orthorhombic ScPdSi (Pnma), face: (2 1 0) by r2SCAN+rVV10 → surface energy of the lowest termination of (210) 1.79 J/m²